First-principles data

1. amorphous Ga-Zn mixed oxide with a molar Ga-to-Zn ratio of 2:1, O vacancy (charge +1; the missing O was bonded to 2 Ga and 1 Zn; nearest metals Ga at 1.8 Å, Zn at 1.9 Å, Ga at 2.2 Å, Ga at 2.7 Å and Zn at 3.3 Å): hybrid DFT (HSE06) (remark: not checked against measurements; a learned potential made the glass) relative energy E_rel (zero at the mean of the two neighboring charge states, positive for a never-stable form) 0.27 eV
2. amorphous InGaZnO4 (cooled at 270 K/ps), interstitial H (charge 0; as H on metal; nearest metals Zn at 1.7 Å, Zn at 1.9 Å, In at 2.7 Å, Ga at 2.9 Å and Ga at 3.1 Å): hybrid DFT (HSE06) (remark: not checked against measurements; a learned potential made the glass; the structure isn't a minimum in HSE06) energy relative to the average of the two neighboring charge states, positive if this configuration is never stable, with only the hydride counted at -1 2.54 eV